DFT results

Compound	Space group	Theory	Remark	Result
Sr3BiP	Pm-3m	r2SCAN+rVV10	-	energy of formation -1.11 eV/atom
monoclinic K₃Y₂TiS₆	C2/m, No. 12	r²SCAN	-	volume 24.5 Å³/atom
Ba3Sb2S7	C2/c	r2SCAN+rVV10	-	gap slope with pressure -41.9 meV/GPa; computed gap slope with log volume 1.21 eV; computed least direct gap slope with log volume 1.20 eV; hydrostatic bulk modulus 28.9 GPa
monoclinic Cu(HSeO₃)₂·2H₂O	P2₁/c, No. 14	r2SCAN+U+rVV10	-	energy of formation -0.98 eV/atom
orthorhombic VSe₂	Fmm2, No. 42	r2SCAN+rVV10	elastically unstable	density 5.56 g/cm³
triclinic AlTiW₂O₈	P1̄, No. 2	r2SCAN+U	-	bulk modulus 232 GPa
triclinic Ti(IO₃)₄	P1̄, No. 2	r²SCAN	-	field gradient Vzz (Ti) 1.47 ×10²¹ V/m²; field gradient's asymmetry (Ti) 0.97; quadrupole coupling size (Ti) 8.75 MHz; highest NQR line (Ti) 1.69 MHz
rhombohedral BaSrBiSbO₆	R3, No. 146	r²SCAN	-	gap slope with pressure 22.3 meV/GPa; computed gap slope with log volume -2.87 eV; computed least direct gap slope with log volume -4.03 eV; hydrostatic bulk modulus 129 GPa
hexagonal SrPtZn	P6̄m2, No. 187	r²SCAN	-	bulk modulus 65 GPa
orthorhombic CsNaAg₂Cl₄	I222, No. 23	r2SCAN+rVV10	-	distance to the next valence band 1.45 eV
Y2ScAs2	P4/mbm	r²SCAN	-	states at the Fermi level 0.70 per eV per atom
trigonal RbSrUBr₆	P3̄1c, No. 163	HSE06	-	computed least direct gap 3.30 eV